Simulation summary

| Crystal | Symmetry | System | Method | Result | lab value |
|---|---|---|---|---|---|
| double perovskite La₂LiO₆Ta | - | (001) biaxial strain, ε = +1% | PBEsol | average electron effective mass 2.15 m_0 | - |
| cubic BaSnO3 | Pm-3m | - | PBEsol | theoretical energy band gap 0.27 eV | band gap 2.99 eV (cubic perovskite, single crystal, 297 K, indirect, optical transmission) |